At the r2SCAN+rVV10 level, orthorhombic Be1 S3 Si1 in C222₁ shows a volume of 17.9 Å³/atom. According to r2SCANh, trigonal Ca1 Li2 Te2 in P3̄m1 has a volume of 26.7 Å³/atom. According to HSE06, NaSiP3 in P-421m has a volume of 20.9 Å³/atom. According to r2SCAN, monoclinic B1 N3 O7 P4 in Cc has a volume of 11.7 Å³/atom. At the r2SCAN level, rhombohedral B2 N2 Sc1 Ti2 in R3̄m shows a volume of 9.5 Å³/atom. At the r2SCAN level, monoclinic As1 O13 Pb4 Sn2 Ta1 in P2₁ shows a volume of 13.7 Å³/atom. According to r2SCAN, tetragonal As2 Cd2 Cu1 Se6 Tl1 in I4̄2m has a volume of 26.8 Å³/atom. At the r2SCAN+rVV10 level, trigonal Ge2 Sc2 Se5 in P3̄m1 shows a volume of 23.3 Å³/atom. At the r2SCAN+rVV10 level, orthorhombic Ba3 Pb1 Te4 in Cmcm shows a volume of 41.0 Å³/atom. According to r2SCAN, rhombohedral Cr1 O3 Ti1 in R3c has a volume of 10.0 Å³/atom. According to r2SCAN, cubic Ba1 O6 Ta2 in Fm3̄m has a volume of 14.1 Å³/atom. According to r2SCAN, triclinic Be1 Hf1 O5 Si1 in P1 has a volume of 10.9 Å³/atom.